DFT results

ordered Sc$_{0.5}$In$_{0.5}$N (Amm2, no. 38) by DFT-PBEsol => wavenumber of the lowest-lying optical phonon at the Brillouin zone centre (negative if imaginary) 119.9 cm⁻¹
Cu1 Hf1 In1 Pd1 (F-43m, no. 216) by HSE03 => wavenumber of the lowest-lying optical phonon at the Brillouin zone centre (negative if imaginary) 113.2 cm⁻¹
paramontroseite VO$_2$, +1.2% biaxial strain parallel to (010) by SevenNet-0 (machine-learned potential) => wavenumber of the lowest-lying optical phonon at the Brillouin zone centre (negative if imaginary) 44.58 cm⁻¹
ZrTe2 (R-3m) by rVV10 => wavenumber of the lowest-lying optical phonon at the Brillouin zone centre (negative if imaginary) 19.93 cm⁻¹
Ag1 Au3 (Pmm2, no. 25), under an applied pressure of 4.5 GPa by PET-OMat-S (machine-learned potential) => wavenumber of the lowest-lying optical phonon at the Brillouin zone centre (negative if imaginary) 46.27 cm⁻¹
Gd3 S1 Sc1 (Pm-3m, no. 221) by DFT-PBEsol => wavenumber of the lowest-lying optical phonon at the Brillouin zone centre (negative if imaginary) 55.55 cm⁻¹
Mo3 N2 Zr1 (Amm2, no. 38) by DFT-PBEsol => wavenumber of the lowest-lying optical phonon at the Brillouin zone centre (negative if imaginary) -45.03 cm⁻¹
Na2CdI4 (I-42m) by PET-OMat-S (machine-learned potential) => wavenumber of the lowest-lying optical phonon at the Brillouin zone centre (negative if imaginary) 19.73 cm⁻¹
LuSH (P63/mmc) by DFT-PBEsol => wavenumber of the lowest-lying optical phonon at the Brillouin zone centre (negative if imaginary) 95.18 cm⁻¹
C1 Ge3 Pb1 Si3 (Amm2, no. 38), +0.75% biaxial strain parallel to (010) by DFT (r2SCAN) => wavenumber of the lowest-lying optical phonon at the Brillouin zone centre (negative if imaginary) 52.33 cm⁻¹
TiNbZn2 (P4/mmm), -2% uniaxial strain along [100] by DFT (r2SCAN) => wavenumber of the lowest-lying optical phonon at the Brillouin zone centre (negative if imaginary) 153.9 cm⁻¹
Cr1 Ti4 (I4/m, no. 87), +3% biaxial strain parallel to (001) by DFT (r2SCAN) => wavenumber of the lowest-lying optical phonon at the Brillouin zone centre (negative if imaginary) 69.57 cm⁻¹
LuIn2Ga2N5 (Imm2) by PET-MAD-S 1.6+D3(BJ) (machine-learned potential) => wavenumber of the lowest-lying optical phonon at the Brillouin zone centre (negative if imaginary) 75.64 cm⁻¹, isotropic average of the lattice thermal conductivity tensor at 300 K 44.38 W/m-K, average κ$_L$ at 300 K (isotopically pure) 45.85 W/m-K
CaB2Se4 (Cccm) by SevenNet-0 (machine-learned potential) => wavenumber of the lowest-lying optical phonon at the Brillouin zone centre (negative if imaginary) 40.11 cm⁻¹
Ca6Se3O2 (C2/m), +1% biaxial strain in the (001) plane by DFT-PBEsol => wavenumber of the lowest-lying optical phonon at the Brillouin zone centre (negative if imaginary) 51.60 cm⁻¹
Al1 Ga3 P2 Sb2 (R3m, no. 160), +2.4% uniaxial deformation along [11-20], cell otherwise fixed by PET-OMAD-S (machine-learned potential) => wavenumber of the lowest-lying optical phonon at the Brillouin zone centre (negative if imaginary) 39.13 cm⁻¹
C1 Ge7 (Amm2, no. 38) by PET-MAD-S 1.6 (machine-learned potential) => wavenumber of the lowest-lying optical phonon at the Brillouin zone centre (negative if imaginary) 63.61 cm⁻¹
Cr1 O4 Pb2 (I4/mmm, no. 139), with the lattice vectors of Ba$_2$CrO$_4$ by DFT (r2SCAN) => wavenumber of the lowest-lying optical phonon at the Brillouin zone centre (negative if imaginary) -123.3 cm⁻¹
C1 Zn2 (P-3m1, no. 164) by DFT (LDA) => wavenumber of the lowest-lying optical phonon at the Brillouin zone centre (negative if imaginary) 164.0 cm⁻¹
As4 Cd1 Ga2 Pb1 (I-42m, no. 121) by MACE-MPA-0 (machine-learned potential) => wavenumber of the lowest-lying optical phonon at the Brillouin zone centre (negative if imaginary) 46.34 cm⁻¹
Hf2Ge (I4/mcm) by DFT-PBEsol => wavenumber of the lowest-lying optical phonon at the Brillouin zone centre (negative if imaginary) 94.70 cm⁻¹
Ag1 Ga2 Ti1 (P4/mmm, no. 123) by DFT-PBEsol => wavenumber of the lowest-lying optical phonon at the Brillouin zone centre (negative if imaginary) 110.6 cm⁻¹
O1 S2 Sr3 (P-3m1, no. 164) by SevenNet-0 (machine-learned potential) => wavenumber of the lowest-lying optical phonon at the Brillouin zone centre (negative if imaginary) 74.33 cm⁻¹
F3 Sb1 (Ama2, no. 40) by PET-OMAD-S+D3(BJ) (machine-learned potential) => wavenumber of the lowest-lying optical phonon at the Brillouin zone centre (negative if imaginary) 61.89 cm⁻¹
Ca1 O5 Ti2 (C2, no. 5) by hybrid DFT (HSE06) => wavenumber of the lowest-lying optical phonon at the Brillouin zone centre (negative if imaginary) -84.88 cm⁻¹
O6 V2 Zn1 (Amm2, no. 38), under an applied pressure of 2 GPa by DFT-PBEsol => wavenumber of the lowest-lying optical phonon at the Brillouin zone centre (negative if imaginary) 14.97 cm⁻¹, mean electronic dielectric constant ε$_∞$ 4.170, isotropically averaged refractive index n(λ → ∞) 2.042
Ge6 Ta1 W2 (C222, no. 21) by DFT-PBEsol => wavenumber of the lowest-lying optical phonon at the Brillouin zone centre (negative if imaginary) 103.3 cm⁻¹, electron-phonon coupling parameter 0.450, 300 K electron mean free path 4.566 nm
Ge1 Mg1 P2 (I-42d, no. 122), under an applied pressure of 1.5 GPa by PBEsol+D3(BJ) => wavenumber of the lowest-lying optical phonon at the Brillouin zone centre (negative if imaginary) 87.18 cm⁻¹
Cd2 Mg1 S1 Te2 (Cm, no. 8) by DFT (r2SCAN) => wavenumber of the lowest-lying optical phonon at the Brillouin zone centre (negative if imaginary) 42.07 cm⁻¹, isotropic average of the lattice thermal conductivity tensor at 300 K 5.028 W/m-K, average κ$_L$ at 300 K (isotopically pure) 5.146 W/m-K
Cu1 F6 Pt1 (R-3, no. 148), +1% [0001] uniaxial strain by DFT-PBEsol => wavenumber of the lowest-lying optical phonon at the Brillouin zone centre (negative if imaginary) 119.4 cm⁻¹
Br1 Cl4 I1 Rb2 S1 (I4, no. 79), with the lattice vectors of K$_2$SCl$_4$IBr by DFT (r2SCAN) => wavenumber of the lowest-lying optical phonon at the Brillouin zone centre (negative if imaginary) 17.65 cm⁻¹, mean electronic dielectric constant ε$_∞$ 4.223, isotropically averaged refractive index n(λ → ∞) 2.055
Cu1 Ir1 Ni1 (I4mm, no. 107) by DFT (r2SCAN) => wavenumber of the lowest-lying optical phonon at the Brillouin zone centre (negative if imaginary) 139.5 cm⁻¹